Within PBEsol, hexagonal Sc8Se (scandium selenide) (P-62m, hexagonal) is found to have a density of states within about 0.4 eV of the Fermi energy of 1.197 states/eV per atom. Within HSE06, tetragonal YbCuAs2 (ytterbium copper arsenide) (P4/nmm, tetragonal) is found to have a density of states within about 0.4 eV of the Fermi energy of 0.491 states/eV per atom. Within HISS, a sulfur-for-tellurium substitution (site 2 of 7) in trigonal HfPd3SeTe7 (P3m1, trigonal) (site fraction 1/21) is found to have a density of states within about 0.4 eV of the Fermi energy of 0.309 states/eV per atom. Te substituting for As (site 3 of 3) in Sc6PAs5 (C2/m) (1 in 20) was studied in r2SCAN, where its density of states within about 0.4 eV of the Fermi energy equals 0.129 states/eV per atom. Neutral niobium on the scandium site (site 2 of 2) in monoclinic Sc3TaNb2C6 (scandium tantalum niobium carbide) (C2/m, monoclinic) (36-atom host supercell) was studied in PBEsol, where its density of states within about 0.4 eV of the Fermi energy equals 0.198 states/eV per atom. Within BEEF-vdW, Ca2TiNi3As4 (C222) is found to have a density of states within about 0.4 eV of the Fermi energy of 0.491 states/eV per atom. Neutral silver on the palladium site in tetragonal WPd2Ag intermetallic (P4/mmm, tetragonal) (32-atom host supercell) was studied in r2SCAN, where its density of states within about 0.4 eV of the Fermi energy equals 0.512 states/eV per atom. tetragonal Zr8Bi intermetallic (I4/mmm, tetragonal) was studied in r2SCAN+SOC, where its density of states within about 0.4 eV of the Fermi energy equals 1.098 states/eV per atom. Ge substituting for Sb in SrRu4Sb12 (Im-3) (1 in 24) was studied in r2SCAN, where its density of states within about 0.4 eV of the Fermi energy equals 0.523 states/eV per atom. Within PBEsol, a niobium-for-tantalum substitution (site 2 of 4) in trigonal Ta4WTiC6 (tantalum tungsten titanium carbide) (P3m1, trigonal) (site fraction 1/16) is found to have a density of states within about 0.4 eV of the Fermi energy of 0.313 states/eV per atom. Within optPBE-vdW, a titanium-for-manganese substitution in cubic MnNi7 intermetallic (Fm-3m, cubic) (site fraction 1/4) is found to have a density of states within about 0.4 eV of the Fermi energy of 1.267 states/eV per atom, a spin polarization ratio near the Fermi energy of -39.23 % and a maximum atom-resolved spin moment of 3.262 μ_B. Within r2SCAN-L, a gold-for-ruthenium substitution (next to 4 Al, 1 Pt, 5 Ru and 4 Ti) in tetragonal TiRu2Pt2Al3 intermetallic (P4mm, tetragonal) (site fraction 1/8) is found to have a density of states within about 0.4 eV of the Fermi energy of 0.414 states/eV per atom. Within OFR2, an indium-for-aluminum substitution in hexagonal SrNi3Al2 intermetallic (P6/mmm, hexagonal) (site fraction 1/12) is found to have a density of states within about 0.4 eV of the Fermi energy of 0.457 states/eV per atom. Ge7Si2C3 (Cm) was studied in HSE06, where its density of states within about 0.4 eV of the Fermi energy equals 0.020 states/eV per atom. Within HSE06, Mn substituting for Cu in Ti3CuAl2 (P2/m) (1 in 4) is found to have a density of states within about 0.4 eV of the Fermi energy of 0.604 states/eV per atom. Within PBEsol, orthorhombic Ru4AlGe5 (ruthenium aluminum germanide) (Amm2, orthorhombic) is found to have a density of states within about 0.4 eV of the Fermi energy of 0.685 states/eV per atom, a spin polarization ratio near the Fermi energy of 3.81 % and a maximum atom-resolved spin moment of 0.304 μ_B. A cobalt-for-manganese substitution in cubic CrMn2Si (chromium manganese silicide) (Fm-3m, cubic) (site fraction 1/16) was studied in HSE06, where its density of states within about 0.4 eV of the Fermi energy equals 0.283 states/eV per atom. A neutral Cu vacancy (site 4 of 4) in Pt3Cu7 (P-1) (30-atom cell) was studied in HSE06, where its density of states within about 0.4 eV of the Fermi energy equals 0.281 states/eV per atom. Ge substituting for Al in NiAs-type AlAs (P63/mmc) (1 in 24) was studied in AM05, where its density of states within about 0.4 eV of the Fermi energy equals 0.251 states/eV per atom. A hafnium-for-zirconium substitution in tetragonal Zr4NiCu intermetallic (I422, tetragonal) (site fraction 1/16) was studied in r2SCAN+SOC, where its density of states within about 0.4 eV of the Fermi energy equals 1.089 states/eV per atom. Within PBEsol, neutral tungsten on the zirconium site in hexagonal ZrWN2 (zirconium tungsten nitride) (P-6m2, hexagonal) (32-atom host supercell) is found to have a density of states within about 0.4 eV of the Fermi energy of 0.402 states/eV per atom. Within rMS-RPBEl, a palladium-for-nickel substitution in orthorhombic La4Pt3Ni intermetallic (Pmm2, orthorhombic) (site fraction 1/4) is found to have a density of states within about 0.4 eV of the Fermi energy of 0.735 states/eV per atom. A tungsten-for-molybdenum substitution in monoclinic ZrMo2B4 (zirconium molybdenum boride) (C2/m, monoclinic) (site fraction 1/10) was studied in rMS-RPBEl, where its density of states within about 0.4 eV of the Fermi energy equals 0.349 states/eV per atom. Within HSE12s, Mn substituting for Co (6-fold site) in NiCo2O4 (Imma) (1 in 8) (remark: doubtful: the run may have ended in a false, metastable or unconverged electronic or spin state) is found to have a density of states within about 0.4 eV of the Fermi energy of 0.106 states/eV per atom and a spin polarization ratio near the Fermi energy of 100 %.